Simulation summary

crystal & system & method & remark & transition level above valence band of amorphous ZrO2 (+1/0) [eV] \\
\hline
hydrogen interstitial close to the amorphous ZrO$_{2}$/amorphous Al$_{2}$O$_{3}$ interface & 0.6 Å into the amorphous Al2O3 from interface 1, bonded to 1 O at charge +1, bonded to 2 Zr at charge -1 & r2SCAN & one site in one model; one charge is only metastable; the same calculation in HSE06 missed its lab check & 4.45 \\